DFT results

bare m-HfO2(-111), reaction SiMe2(NMe2)2 → SiMe2(NMe2)* + NMe2* (dissociative adsorption), 1.31 nm² supercell; HSE06-D3(BJ)//r2SCAN+rVV10 (remark: r2SCAN+rVV10 missed its lab check on barriers; the saddle may be that of another motion); activation barrier (from the adsorbed state) 0.35 eV; transition-state energy (relative to the separated reactants) -1.70 eV; reverse barrier 0.39 eV; overall barrier (largest rise from any state to a later one) 0.35 eV
gaseous Ta(tBu)F4, name: (tert-butyl)tetrafluorotantalum; ωB97X-D3(BJ); Hirshfeld charge on the Ta atom 0.89 e; Hirshfeld charge on the tert-butyl ligand 0.01 e; least positive Hirshfeld charge on one F atom -0.23 e; most positive Hirshfeld charge on one F atom -0.22 e
a-InGaZnO4 at a low density of 5.53 g/cm³, Zn atom (bonded to 4 O at 1.92 to 2.07 Å), quenched structure 7, no defects; LAK on r2SCAN geometries (remark: such values missed their lab check; a learned potential made the glass); quadrupole coupling C_Q of ⁶⁷Zn 20.9 MHz
AlMe2(OiPr) adsorbed on hydroxylated α-Al2O3(0001), with 15.3 bridging OH per nm², coverage 0.73 × 10¹⁴ cm⁻², molecular state; RPBE-D3//r2SCAN+rVV10 (remark: not checked against measurements; counts from the monomer, though the vapour can be largely dimers); adsorption energy (negative if bound) -1.98 eV